First-principles data

RbMg$_4$P$_3$ in R$\bar{3}$m
functional: MACE-MPA-0 (machine-learned potential)
G$_{VRH}$: 23.69 GPa
VRH-averaged elastic modulus E: 60.49 GPa
C$_{11}$: 91.25 GPa
C$_{12}$: 42.35 GPa
C$_{13}$: 20.41 GPa
C$_{33}$: 68.18 GPa

Hg$_6$Se$_4$TeS in C222
functional: SevenNet-l3i5 (machine-learned potential)
G$_{VRH}$: 12.06 GPa
VRH-averaged elastic modulus E: 32.99 GPa
Poisson's ratio (Voigt–Reuss–Hill average): 0.368
speed of sound (longitudinal, polycrystalline): 2.782 km s⁻¹
v$_t$ (polycrystal): 1.271 km s⁻¹
Θ$_D$ (elastic): 135.6 K

CaGeTe$_2$ in P4/mmm
functional: vdW-DF-cx
remark: doubtful: the differences between the cells may be largely numerical noise or rounding
G$_{VRH}$: 25.05 GPa
VRH-averaged elastic modulus E: 63.53 GPa
C$_{11}$: 94.76 GPa
C$_{12}$: 53.87 GPa
C$_{13}$: 4.60 GPa
C$_{33}$: 101.1 GPa

TiCr$_2$AlC$_2$ (chromium titanium aluminum carbide) in P6$_3$/mmc
functional: PET-OMat-S (machine-learned potential)
G$_{VRH}$: 119.2 GPa
VRH-averaged elastic modulus E: 285.1 GPa
C$_{11}$: 311.8 GPa
C$_{12}$: 69.69 GPa
C$_{13}$: 91.96 GPa
C$_{33}$: 277.7 GPa
measured: shear modulus = 133 GPa (ceramic), Young's modulus = 315 GPa (ceramic)

Cu$_2$Hf$_3$Si$_4$ in C2/m
functional: PET-OMat-S (machine-learned potential)
G$_{VRH}$: 67.99 GPa
VRH-averaged elastic modulus E: 176.9 GPa
Poisson's ratio (Voigt–Reuss–Hill average): 0.301
speed of sound (longitudinal, polycrystalline): 5.090 km s⁻¹
v$_t$ (polycrystal): 2.717 km s⁻¹
Θ$_D$ (elastic): 362.2 K

NbAs (niobium arsenide) in I4$_1$md
functional: DFT (PBEsol)
G$_{VRH}$: 95.37 GPa
VRH-averaged elastic modulus E: 242.6 GPa
C$_{11}$: 290.8 GPa
C$_{12}$: 154.8 GPa
C$_{13}$: 122.1 GPa
C$_{33}$: 235.3 GPa

TaAlW$_2$Mo$_2$ in I4/mmm
functional: EAM (force field)
G$_{VRH}$: 88.89 GPa
VRH-averaged elastic modulus E: 235.3 GPa
C$_{11}$: 345.9 GPa
C$_{12}$: 150.0 GPa
C$_{13}$: 168.1 GPa
C$_{33}$: 332.3 GPa

NiPbCl$_6$ in R$\bar{3}$
functional: DFT (PBEsol)
G$_{VRH}$: 11.14 GPa
VRH-averaged elastic modulus E: 29.61 GPa
C$_{11}$: 42.18 GPa
C$_{12}$: 17.32 GPa
C$_{13}$: 23.20 GPa

Ca$_3$AsBrCl$_2$ in P4/mmm, in the unit cell of Ca$_3$PBrCl$_2$
functional: BEEF-vdW
G$_{VRH}$: 26.11 GPa
VRH-averaged elastic modulus E: 64.51 GPa
C$_{11}$: 91.09 GPa
C$_{12}$: 12.73 GPa
C$_{13}$: 14.61 GPa

Cs$_2$NiIClBr$_2$ in Pm, in the unit cell of Cs$_2$PtIClBr$_2$
functional: DFT (PBEsol)
G$_{VRH}$: 5.57 GPa
VRH-averaged elastic modulus E: 13.78 GPa
Poisson's ratio (Voigt–Reuss–Hill average): 0.237
speed of sound (longitudinal, polycrystalline): 2.069 km s⁻¹
v$_t$ (polycrystal): 1.215 km s⁻¹

Ag$_3$TlGa$_2$Se$_6$ in I$\bar{4}$
functional: DFT (PBEsol)
G$_{VRH}$: 16.28 GPa
VRH-averaged elastic modulus E: 44.53 GPa
C$_{11}$: 70.86 GPa
C$_{12}$: 50.24 GPa
C$_{13}$: 49.10 GPa
C$_{33}$: 66.75 GPa

MnSn4 in Fmmm
functional: MACE-MPA-0 (machine-learned potential)
G$_{VRH}$: 22.85 GPa
VRH-averaged elastic modulus E: 57.48 GPa
Poisson's ratio (Voigt–Reuss–Hill average): 0.258
speed of sound (longitudinal, polycrystalline): 3.172 km s⁻¹
v$_t$ (polycrystal): 1.812 km s⁻¹
Θ$_D$ (elastic): 204.3 K

AgCuF$_6$ in R$\bar{3}$
functional: SevenNet-l3i5 (machine-learned potential)
G$_{VRH}$: 17.63 GPa
VRH-averaged elastic modulus E: 42.86 GPa
C$_{11}$: 47.73 GPa
C$_{12}$: 2.65 GPa
C$_{13}$: 20.21 GPa
C$_{33}$: 50.20 GPa

FeCoPd$_6$ in P4/mmm
functional: PET-OMat-S (machine-learned potential)
G$_{VRH}$: 63.36 GPa
VRH-averaged elastic modulus E: 165.7 GPa
C$_{11}$: 193.6 GPa
C$_{12}$: 120.3 GPa
C$_{13}$: 117.9 GPa
C$_{33}$: 194.6 GPa

Ti$_2$MoAl$_3$ in Cmmm
functional: PET-OMat-S (machine-learned potential)
G$_{VRH}$: 66.02 GPa
VRH-averaged elastic modulus E: 169.3 GPa
Poisson's ratio (Voigt–Reuss–Hill average): 0.282
speed of sound (longitudinal, polycrystalline): 6.754 km s⁻¹
v$_t$ (polycrystal): 3.719 km s⁻¹
Θ$_D$ (elastic): 491.7 K

CuIn$_2$SbSe$_2$ in I$\bar{4}$m2, in the unit cell of CuIn$_2$AsSe$_2$
functional: MACE-MPA-0 (machine-learned potential)
G$_{VRH}$: 15.98 GPa
VRH-averaged elastic modulus E: 44.29 GPa
C$_{11}$: 91.63 GPa
C$_{12}$: 45.09 GPa
C$_{13}$: 58.73 GPa
C$_{33}$: 74.93 GPa